[PW6B95-D3(BJ)//ωB97X-D3(BJ)] gas-phase reaction H2O + SiH(OSiH3)3 → H2 + Si(OH)(OSiH3)3, second reactant: a molecular model of a hydride; surface modeled: silica (remark: not checked against measurements): reaction enthalpy at 298 K = -103.7 kJ/mol
[rev-vdW-DF2//PBE0-D3(BJ)] gas-phase reaction CH3CH(CH3)CH(CH3)CH3 → CH3C(CH3)C(CH3)CH3 + H2 (remark: not checked against measurements): reaction enthalpy at 298 K = 97.4 kJ/mol
[CCSD(T)//PBE0-D3(BJ)] gas-phase reaction Ge(iPr)4 → GeH(iPr)3 + propene (remark: not checked against measurements): reaction enthalpy at 298 K = 96.3 kJ/mol
[r2SCAN-D4//ωB97X-D3(BJ)] gas-phase oxygen transfer Ir(EtCp) + N2O → IrO(EtCp) + N2 (remark: the same calculation in ωB97M-V missed its lab check on transition metals' reaction enthalpies; strong spin-orbit coupling is left out): reaction enthalpy at 298 K = -463.4 kJ/mol
[r2SCAN-D4//PBE0-D3(BJ)] gas-phase reaction TeH(nPr) → TeH2 + propene (remark: not checked against measurements): reaction enthalpy at 298 K = 84.8 kJ/mol
[CCSD(T)//PBE0-D3(BJ)] gas-phase reaction SiH4 → SiH3 + H (remark: not checked against measurements): reaction enthalpy at 298 K = 383.6 kJ/mol
[rev-vdW-DF2//PBE0-D3(BJ)] gas-phase reaction RhH(PF3)4 → Rh(PF3)4 + H (remark: not checked against measurements): reaction enthalpy at 298 K = 309.8 kJ/mol
[CCSD(T)//ωB97X-D3(BJ)] TaF5 + TiCl4 → TaClF4 + TiCl3F (gas-phase ligand exchange) (remark: not checked against measurements): reaction enthalpy at 298 K = 15.7 kJ/mol
[ωB97M-V//PBE0-D3(BJ)] gas-phase reaction Al(C2H5)2(hfac) → Al(C2H5)2 + hfac, hfac: hexafluoroacetylacetonate (remark: not checked against measurements): reaction enthalpy at 298 K = 593.4 kJ/mol
[rev-vdW-DF2//PBE0-D3(BJ)] gas-phase reaction Ru(acac)3 → Ru(acac)2(CH3) + CH3C(O)CHCO, acac: acetylacetonate (remark: not checked against measurements): reaction enthalpy at 298 K = 227.5 kJ/mol
[PBE0-D3(BJ)//ωB97X-D3(BJ)] the gas-phase oxygen transfer OsO4 + CO → OsO3 + CO2 (remark: the same calculation in ωB97M-V missed its lab check on transition metals' reaction enthalpies): reaction enthalpy at 298 K = -129.2 kJ/mol
[r2SCAN-D4//ωB97X-D3(BJ)] gas-phase formation of Ti(SiH3)F3 and SiH3F from TiF4 and Si2H6 by silylation (remark: not checked against measurements): reaction enthalpy at 298 K = 81.3 kJ/mol
[CCSD(T)//ωB97X-D3(BJ)] the gas-phase ligand exchange TaCl5 + BH3 → TaHCl4 + BH2Cl (remark: not checked against measurements): reaction enthalpy at 298 K = 22.5 kJ/mol
[ωB97M-V//ωB97X-D3(BJ)] HfI4 + AlH3 → HfHI3 + AlH2I (gas-phase ligand exchange) (remark: not checked against measurements): reaction enthalpy at 298 K = 33.8 kJ/mol, Gibbs energy of reaction at 100 °C and 1 bar = 19.3 kJ/mol, Gibbs energy of reaction at 200 °C and 1 bar = 14.5 kJ/mol, Gibbs energy of reaction at 300 °C and 1 bar = 9.7 kJ/mol, Gibbs energy of reaction at 400 °C and 1 bar = 4.7 kJ/mol
[ωB97M-V//PBE0-D3(BJ)] gas-phase reaction NbBr5 + NH3 → NbBr4(NH2) + HBr (remark: not checked against measurements): reaction enthalpy at 298 K = 16.7 kJ/mol, Gibbs energy of reaction at 298 K and 1 bar = 15 kJ/mol, Gibbs energy of reaction at 500 K and 1 bar = 14 kJ/mol, Gibbs energy of reaction at 700 K and 1 bar = 11 kJ/mol
[ωB97M-V//PBE0-D3(BJ)] gas-phase reaction Ru(PhEt)(chd) → Ru(PhEt) + chd, PhEt: ethylbenzene, chd: 1,3-cyclohexadiene (remark: not checked against measurements; unsure, as CCSD(T) disagrees): reaction enthalpy at 298 K = 336.6 kJ/mol
[r2SCAN-D4//PBE0-D3(BJ)] gas-phase reaction TiH4 + NH3 → TiH3(NH2) + H2 (remark: not checked against measurements): reaction enthalpy at 298 K = -142.6 kJ/mol
[PBE0-D3(BJ)//ωB97X-D3(BJ)] MoF5 + BH3 → MoHF4 + BH2F (gas-phase ligand exchange) (remark: not checked against measurements): reaction enthalpy at 298 K = -60.9 kJ/mol
[optB88-vdW//PBE0-D3(BJ)] gas-phase reaction CH3I → CH3 + I: reaction enthalpy at 298 K = 231.9 kJ/mol
[r2SCAN-D4//ωB97X-D3(BJ)] the gas-phase silylation Ru(CH3)Cp(CO)2 + Si2H6 → Ru(SiH3)Cp(CO)2 + SiH3CH3 (remark: not checked against measurements): reaction enthalpy at 298 K = -120.0 kJ/mol
[r2SCAN-D4//PBE0-D3(BJ)] gas-phase reaction Y(NMe2)3 + NH3 → Y(NH2)(NMe2)2 + HNMe2 (remark: not checked against measurements): reaction enthalpy at 298 K = -1.9 kJ/mol
[CCSD(T)//PBE0-D3(BJ)] gas-phase reaction NiBr2 + H2 → NiHBr + HBr (remark: not checked against measurements; the program warned about an electronic state): reaction enthalpy at 298 K = 134.9 kJ/mol
[r2SCAN-D4//PBE0-D3(BJ)] gas-phase reaction SiCl3OCH(CH2N(CH3)2)(CH3) → SiCl3OC(CH2)(CH3) + HN(CH3)2 (remark: not checked against measurements): reaction enthalpy at 298 K = 77.7 kJ/mol
[r2SCAN-D4//PBE0-D3(BJ)] gas-phase reaction Ru(CH2CHCHCH2)(CO)3 → Ru(CO)3 + CH2CHCHCH2 (remark: not checked against measurements): reaction enthalpy at 298 K = 270.3 kJ/mol
[CCSD(T)//ωB97X-D3(BJ)] gas-phase proton-transfer reaction AlCl3 + HI → AlCl2I + HCl: reaction enthalpy at 298 K = 10.7 kJ/mol
[CCSD(T)//PBE0-D3(BJ)] gas-phase reaction Ti(N(CH3)2)4 → Ti(CH3NCH2)(N(CH3)2)2 + HN(CH3)2 (remark: not checked against measurements): reaction enthalpy at 298 K = 213.5 kJ/mol
[ωB97M(2)//PBE0-D3(BJ)] gas-phase reaction Ru(thd)2(CO)2 + H2 → RuH(thd)(CO)2 + Hthd, thd: 2,2,6,6-tetramethyl-3,5-heptanedionato (remark: not checked against measurements): reaction enthalpy at 298 K = 78.9 kJ/mol
[PW6B95-D3(BJ)//ωB97X-D3(BJ)] the gas-phase protolysis Rh(C2H4)2(acac) + HCOOH → Rh(C2H4)2(HCOO) + Hacac, Hacac: acetylacetone (enol), acac: acetylacetonate (remark: the same calculation in ωB97M-V missed its lab check on transition metals' reaction enthalpies): reaction enthalpy at 298 K = 44.1 kJ/mol
[ωB97M-V//ωB97X-D3(BJ)] SiBr4 + Al(CH3)2Cl → SiBr3Cl + Al(CH3)2Br (gas-phase ligand exchange) (remark: not checked against measurements): reaction enthalpy at 298 K = -5.1 kJ/mol, Gibbs energy of reaction at 100 °C and 1 bar = -9.7 kJ/mol, Gibbs energy of reaction at 200 °C and 1 bar = -11.2 kJ/mol, Gibbs energy of reaction at 300 °C and 1 bar = -12.6 kJ/mol, Gibbs energy of reaction at 400 °C and 1 bar = -14.1 kJ/mol
[optB88-vdW//PBE0-D3(BJ)] gas-phase reaction AlHF2 → AlHF + F (remark: not checked against measurements): reaction enthalpy at 298 K = 657.0 kJ/mol
[rev-vdW-DF2//PBE0-D3(BJ)] gas-phase reaction Si(CH3)3(OC(CF3)(CHC(CF3)(O))) → Si(CH3)(OC(CF3)(CHC(CF3)(O))) + C2H6 (remark: not checked against measurements; a ground state's spin is unsure): reaction enthalpy at 298 K = 154.8 kJ/mol
[ωB97M-V//PBE0-D3(BJ)] the gas-phase reaction Bi(NEtMe)3 → Bi(NHMe)(NEtMe)2 + C2H4 (remark: not checked against measurements): reaction enthalpy at 298 K = 82.6 kJ/mol, Gibbs energy of reaction at 298 K and 1 bar = 31 kJ/mol, Gibbs energy of reaction at 500 K and 1 bar = -5 kJ/mol, Gibbs energy of reaction at 700 K and 1 bar = -41 kJ/mol